Simulation summary

* orthorhombic Na₂SnBr₄ (Cmmm): WC bulk modulus 13 GPa
* wurtzite mercury(II) selenide (P6₃mc): DFT (r2SCAN) formation energy -0.25 eV/atom; vs lab value: HgSe (F-43m): formation enthalpy -10.4 kcal/mol (298 K)
* L12 Pd3Sn (Pm-3m), +3% biaxial strain in the (111) plane: DFT (r2SCAN) energy relative to the unstrained cell 22.20 meV/atom, mean in-plane stress, positive in tension 6.766 GPa
* tetragonal CoPtCu₃Al₃ (P4mm): DFT (r2SCAN) elastic constant C13 149.8 GPa, elastic constant C33 204.0 GPa, elastic constant C44 122.7 GPa, largest spin moment on one atom 0.864 μB, Poisson's ratio (Hill average) 0.327
* triclinic C₁₄H₁₀In₂Cl₄O₄ (P1̄), at the lattice parameters of C₁₄H₁₀Al₂Cl₄O₄: HSE06+D3(BJ) theoretical smallest direct gap 4.340 eV
* wurtzite MgTe (P63mc), -1.5% uniaxial strain along [11-20]: DFT (LDA) theoretical band gap 2.10 eV; vs lab value: unstrained MgTe (β, wurtzite, P63mc): band gap 3.49 eV (direct)
* tetragonal ZnCu₂Al₃ (P4/mmm): OFR2 volume 13.8 Å³/atom
* monoclinic Ta₂NbSbO₁₀ (Pm), (010) plane strained biaxially by +1.5%: PBE0@PBE theoretical band gap 4.16 eV